First-principles data

Task: estimate the an optimally tuned hybrid (PBE-based) result for ThOS (P4/nmm).
Answer: tuned short-range Fock exchange fraction α 28.7 % and second central moment of the Wannier function used in the tuning procedure 2.40 Å²

Q: What does r²SCAN+U give for K2ScCrO4 (R-3m) (remark: the magnetic order is undecided)?
A: The maximum atomic magnetic moment μ_max is 2.55 μ_B, the saturation magnetisation μ_0M_s is 0.34 T and the energetic preference for ferromagnetism over the lowest-lying alternative ordering is 0.0 meV per magnetic atom.

Task: estimate the DFT-r2SCAN result for U2Hf (P6/mmm).
Answer: crystallographic density Dx 17.56 g cm⁻³, cohesive energy 5.68 eV per atom and total DOS at the Fermi energy 1.341 per eV per atom

Task: estimate the r²SCAN with spin-orbit coupling result for CsCaBi (P4/nmm).
Answer: spin splitting at the top of the valence band with the r2SCAN meta-GGA 0.000 meV, αR (VBM, r2SCAN) 0.00 eV Å, conduction-band-edge spin splitting calculated with r²SCAN 0.000 meV, Rashba coupling strength αR at the bottom of the conduction band in r2SCAN 0.00 eV Å and r2SCAN VBM valley splitting 0.000 meV

Q: What does DFT-r2SCAN give for Nd2CuZn (Pm-3m)?
A: The modulus of rigidity is 27 GPa and the modulus of elasticity in tension is 70 GPa.

Q: What does DFT-HSE06 give for Lu2InF7 (Cmm2)?
A: The mean atomic volume is 17.0 Å³/atom.

Q: What does DFT-r2SCAN give for Ca2Pd4GeAs (Pmn21)?
A: The ΔHf is -0.84 eV per atom.

Q: What does DFT-PBE give for simple cubic Ge?
A: The net magnetic moment μ is 0.00 μB per atom.